First-principles data

crystal  symmetry  functional  ΔEf [eV per atom]
Mg3FeInN4  P21/c  DFT (r2SCAN)  -0.55
Ru2VO5  P-1  r²SCAN+U  -1.49
CaCdVO3Te  P21/m  DFT (r2SCAN)  -2.22
Hf2NbO6  P21/c  DFT (r2SCAN)  -3.44